Calculated properties

According to LAK on r2SCAN geometries, an In atom (neighbours O at 2.05, 2.10, 2.14, 2.16 and 2.58 Å; nearest metal Zn at 3.07 Å; 2.85 Å from the defect) at an O vacancy holding two H (charge +1; as one H on metal and a hydroxyl; the missing O was bonded to 1 In, 1 Ga and 1 Zn; nearest metals Ga at 1.7 Å, Zn at 2.0 Å, Zn at 2.9 Å, In at 3.0 Å and In at 3.6 Å) in low-density non-crystalline InGaZnO4 (mass density 5.24 g/cm³) (remark: a learned potential made the glass) has a s-projected atomic spin population (PAW sphere) of 0.010 electrons, a p-orbital spin population in the atom's PAW sphere of 0.001 electrons and a nd↑ − nd↓ in the atom's PAW sphere of 0.000 electrons. According to LAK on r2SCAN geometries, an O atom (neighbours Ga at 1.86 Å (which has 5 O), In at 2.14 Å (5 O); H at 0.994 Å; 0.99 Å from the defect) at interstitial H (charge 0; as a hydroxyl; nearest metals Ga at 2.1 Å, Ga at 2.4 Å, In at 2.7 Å, Ga at 2.7 Å and Ga at 3.3 Å) in amorphous In-Ga oxide (In:Ga = 1:5) (remark: a learned potential made the glass; this form is never the stable one in HSE06) has a s-projected atomic spin population (PAW sphere) of 0.008 electrons and a p-orbital spin population in the atom's PAW sphere of 0.066 electrons. At the LAK on r2SCAN geometries level, a Ga atom (neighbours O at 1.84, 1.85 and 1.87 Å; nearest metal Ga at 2.59 Å; 1.94 Å from the defect) with the most spin in its sphere at an O vacancy holding one H (charge 0; as H on metal; the missing O was bonded to 2 Ga and 1 Zn; nearest metals Ga at 1.6 Å, Ga at 1.9 Å, Zn at 2.2 Å, Ga at 3.2 Å and Ga at 3.3 Å) in amorphous mixed oxide of indium, gallium and zinc in the atomic proportions 1:3:2 (remark: a learned potential made the glass; this form is never the stable one in HSE06) shows a s-projected atomic spin population (PAW sphere) of 0.118 electrons, a p-orbital spin population in the atom's PAW sphere of 0.120 electrons and a nd↑ − nd↓ in the atom's PAW sphere of 0.007 electrons. At the LAK on r2SCAN geometries level, an O atom (neighbours Zn at 1.99 Å (which has 4 O), Zn at 2.06 Å (4 O), In at 2.10 Å (5 O), In at 2.12 Å (4 O); 2.98 Å from the defect) at an O vacancy holding one H (charge 0; as H on metal; the missing O was bonded to 1 In and 3 Zn; nearest metals Zn at 1.7 Å, In at 1.9 Å, Zn at 2.1 Å, Zn at 2.6 Å and Zn at 3.5 Å) in amorphous In-Ga-Zn oxide (In:Ga:Zn = 1:1:2) (remark: a learned potential made the glass; it may ionize in a larger cell; this form is never the stable one in HSE06) shows a s-projected atomic spin population (PAW sphere) of 0.006 electrons and a p-orbital spin population in the atom's PAW sphere of 0.045 electrons. At the HSE06 on r2SCAN geometries level, an O atom (neighbours Ga at 1.94 Å (which has 5 O), Zn at 1.95 Å (3 O), Zn at 2.05 Å (5 O), In at 2.23 Å (6 O); 3.09 Å from the defect) at an O vacancy (charge +1; the missing O was bonded to 1 Ga and 3 Zn; nearest metals Zn at 1.8 Å, Zn at 2.1 Å, Zn at 2.3 Å, Ga at 2.7 Å and Zn at 2.9 Å) in amorphous mixed oxide of indium, gallium and zinc in the atomic proportions 1:3:6 (remark: a learned potential made the glass; this form is never the stable one in HSE06) shows a s-projected atomic spin population (PAW sphere) of 0.005 electrons and a p-orbital spin population in the atom's PAW sphere of 0.041 electrons. At the r2SCAN level, a Ga atom (neighbours O at 1.85, 1.87, 1.93 and 1.95 Å; H at 1.77 Å; nearest metal Ga at 3.02 Å; 1.77 Å from the defect) at interstitial H (charge 0; as H on metal; nearest metals Ga at 1.8 Å, Ga at 1.9 Å, Ga at 2.4 Å, Ga at 2.9 Å and Ga at 3.0 Å) in amorphous Ga2O3 (remark: a learned potential made the glass; the structure isn't a minimum in HSE06; this form is never the stable one in HSE06) shows a s-projected atomic spin population (PAW sphere) of 0.009 electrons, a p-orbital spin population in the atom's PAW sphere of 0.024 electrons and a nd↑ − nd↓ in the atom's PAW sphere of 0.029 electrons.